compound	functional	remark	activation energy including any defect formation (along [1-10]) [eV]	activation energy including any defect formation (along [11-4]) [eV]
cadmium grain boundary diffusion in fcc copper at the Σ9 (221)[11̄0] symmetric tilt GB	RPBE	the same calculation in r2SCAN missed its lab check	0.70	1.13